First-principles data

At the PBE+D3(BJ) level, tetragonal tin disulfide (I4̄2d) shows a G_Hill of 12.20 GPa, a Hill Young's modulus EH of 30.46 GPa and a total energy with respect to the Fd3̄m structure of 113.9 meV/atom.
According to SevenNet-0 (machine-learned potential), SnSi2Ge3 (Imm2) has a G_Hill of 18.78 GPa and a Hill Young's modulus EH of 50.71 GPa.
At the MACE-MPA-0 (machine-learned potential) level, monoclinic ordered WTaGe₀.₅Si₃.₅ (Pm) shows a G_Hill of 153.1 GPa and a Hill Young's modulus EH of 376.5 GPa.
As measured, Fe4N (Pm-3m) has a Young's modulus of 159 GPa (γ'). According to SevenNet-l3i5 (machine-learned potential), cubic tetrairon nitride (Pm3̄m) has a G_Hill of 54.90 GPa, a Hill Young's modulus EH of 159.4 GPa, a single-crystal elastic constant C11 of 649.9 GPa, a single-crystal elastic constant C12 of 498.9 GPa, a single-crystal elastic constant C44 of 44.27 GPa and a Voigt-Reuss-Hill Poisson ratio ν_VRH of 0.452.
According to SevenNet-l3i5+D3(BJ) (machine-learned potential), rhombohedral ordered Hg₀.₅Zn₀.₅S₀.₅Se₀.₅ (R3m) has a G_Hill of 13.86 GPa, a Hill Young's modulus EH of 38.40 GPa, a single-crystal elastic constant C11 of 74.03 GPa, a single-crystal elastic constant C12 of 42.77 GPa, a single-crystal elastic constant C13 of 42.65 GPa and a single-crystal elastic constant C33 of 104.6 GPa.
According to PBE+D3(BJ), rhombohedral indium monotelluride (R3m) has a G_Hill of 13.52 GPa, a Hill Young's modulus EH of 34.08 GPa, a single-crystal elastic constant C11 of 51.45 GPa, a single-crystal elastic constant C12 of 16.27 GPa and a single-crystal elastic constant C13 of 12.76 GPa.
At the PET-MAD-S 1.6 (machine-learned potential) level, Cd2HgSTe2 (P3m1) shows a G_Hill of 13.54 GPa, a Hill Young's modulus EH of 36.75 GPa, a single-crystal elastic constant C11 of 63.96 GPa, a single-crystal elastic constant C12 of 32.24 GPa, a single-crystal elastic constant C13 of 29.88 GPa and a single-crystal elastic constant C33 of 72.99 GPa.
According to PET-OMAD-S (machine-learned potential), orthorhombic AsLiMg (Pnma) has a G_Hill of 32.94 GPa and a Hill Young's modulus EH of 79.62 GPa.
According to PET-OMat-S (machine-learned potential), cubic AlMoTi₂ (Fm3̄m) has a G_Hill of 46.57 GPa, a Hill Young's modulus EH of 126.4 GPa, a single-crystal elastic constant C11 of 191.9 GPa, a single-crystal elastic constant C12 of 125.2 GPa, a single-crystal elastic constant C44 of 58.24 GPa and a Voigt-Reuss-Hill Poisson ratio ν_VRH of 0.357.
According to DFT (PBE), trigonal CdHg₃S₆Zn₂ (P3m1) has a G_Hill of 18.84 GPa, a Hill Young's modulus EH of 50.75 GPa, a single-crystal elastic constant C11 of 77.32 GPa, a single-crystal elastic constant C12 of 43.95 GPa and a single-crystal elastic constant C13 of 38.76 GPa.
According to PET-OMat-S (machine-learned potential), orthorhombic B₂Fe₃Ni (Cmcm) has a G_Hill of 119.4 GPa, a Hill Young's modulus EH of 305.6 GPa, a Voigt-Reuss-Hill Poisson ratio ν_VRH of 0.279, a longitudinal wave speed cL in a polycrystal of 7.137 km s⁻¹, an isotropic aggregate VS of 3.950 km s⁻¹ and a θD from elastic constants of 630.8 K.
At the SevenNet-0+D3(BJ) (machine-learned potential) level, Sr2ZrTiO6 (Amm2) shows a G_Hill of 45.07 GPa, a Hill Young's modulus EH of 121.2 GPa, a Voigt-Reuss-Hill Poisson ratio ν_VRH of 0.345, a longitudinal wave speed cL in a polycrystal of 6.156 km s⁻¹, an isotropic aggregate VS of 2.993 km s⁻¹ and a θD from elastic constants of 420.0 K.